DFT results

Within r2SCAN+rVV10, YZrSb (I4/mmm) is found to have an atomic volume of 25 Å³ per atom. Within HSE06+D3, KMg<sub>2</sub>InCl<sub>6</sub> (P2<sub>1</sub>/m) is found to have a net magnetization of 0.0 Bohr magnetons per atom. Li2TaVO6 (R3) was studied in HSE06, where its formation energy per atom equals -2.5 eV atom⁻¹. Within r²SCAN, TiVBe<sub>2</sub>Si<sub>2</sub> (P-3m1) (remark: the magnetic order is undecided) is found to have a maximum on-site magnetic moment of 0.58 μ_B, a net magnetization of 0.00 T, an abs(P(E<sub>F</sub>)) of 0.0 % and an energy by which FM order is favored over the best competing order of -4 meV per magnetic atom.